We ran DFT-HSE06 on AgErTe₂ (space group P4̄2₁m) (remark: 4f moments left out) and found that its magnetization M is 0.00 Bohr magnetons per atom.
When Y2Si2O7 (space group P21/m) is calculated with DFT-HSE06, the magnetization M is 0.00 Bohr magnetons per atom.
When PdCd8Zn7Sn16Sb32 (space group P-4) is calculated with r²SCAN+rVV10, the magnetization M is 0.00 Bohr magnetons per atom.
We ran DFT-r2SCAN on Ag8Cu8Hg7CoGe8S32 (space group I-4) and found that its magnetization M is 0.00 Bohr magnetons per atom.
We ran DFT-r2SCAN on Co₂Mn₃ (space group P4₁32) and found that its magnetization M is 2.12 Bohr magnetons per atom.
When MnFe3Ga2 (space group C2/c) is calculated with DFT-r2SCAN, the magnetization M is 1.66 Bohr magnetons per atom.
When GdV2O4 (space group Pnma) is calculated with DFT-r2SCAN, the magnetization M is 0.00 Bohr magnetons per atom.
When TiSnB₂O₆ (space group R3) is calculated with DFT-r2SCAN, the magnetization M is 0.00 Bohr magnetons per atom.